{"compound": "rhombohedral SnWO3", "space_group": "R-3, rhombohedral", "method": "r2SCAN+rVV10", "enthalpy of formation [eV per atom]": -1.79}
{"compound": "monoclinic Ti13Mn5Cu6O4", "space_group": "Cm, monoclinic", "method": "DFT (r2SCAN)", "enthalpy of formation [eV per atom]": -0.94}
{"compound": "monoclinic Ba3Sb2P4", "space_group": "P21/c, monoclinic", "method": "DFT (r2SCAN)", "enthalpy of formation [eV per atom]": -0.91}
{"compound": "orthorhombic Bi2O(SO2)S", "space_group": "Cmme, orthorhombic", "method": "r2SCAN+rVV10", "enthalpy of formation [eV per atom]": -0.84}
{"compound": "orthorhombic Mg2CoSe3", "space_group": "Pmmn, orthorhombic", "method": "r2SCAN+rVV10", "enthalpy of formation [eV per atom]": -1.03}
{"compound": "orthorhombic Ir4Ge3", "space_group": "Pnma, orthorhombic", "method": "DFT (r2SCAN)", "enthalpy of formation [eV per atom]": -0.15}
{"compound": "MnNb8O7", "space_group": "P4/mmm", "method": "DFT (r2SCAN)", "enthalpy of formation [eV per atom]": -1.88}
{"compound": "tetragonal HfAlC", "space_group": "P4/nmm, tetragonal", "method": "DFT (r2SCAN)", "enthalpy of formation [eV per atom]": -0.69}
{"compound": "monoclinic Ni3RuSb3", "space_group": "C2/m, monoclinic", "method": "r2SCAN+rVV10", "enthalpy of formation [eV per atom]": -0.15}
{"compound": "orthorhombic Mo3Al4B2", "space_group": "Cmmm, orthorhombic", "method": "DFT (r2SCAN)", "enthalpy of formation [eV per atom]": -0.37}
{"compound": "hexagonal Zr2Ta2CuC3", "space_group": "P63/mmc, hexagonal", "method": "DFT (r2SCAN)", "enthalpy of formation [eV per atom]": -0.63}
{"compound": "triclinic Zn3O2Te", "space_group": "P1, triclinic", "method": "r2SCAN+rVV10", "enthalpy of formation [eV per atom]": -1.22}
{"compound": "monoclinic LaTa2NbN6", "space_group": "C2/m, monoclinic", "method": "DFT (r2SCAN)", "enthalpy of formation [eV per atom]": -1.28}
{"compound": "monoclinic Cu2ZnNiO5", "space_group": "P2/m, monoclinic", "method": "r2SCAN+U", "enthalpy of formation [eV per atom]": -1.04}
{"compound": "NbWS5", "space_group": "Pm", "method": "r2SCAN+rVV10", "enthalpy of formation [eV per atom]": -0.89}
{"compound": "Hf5Fe2Cu", "space_group": "Cm", "method": "DFT (r2SCAN)", "enthalpy of formation [eV per atom]": -0.09}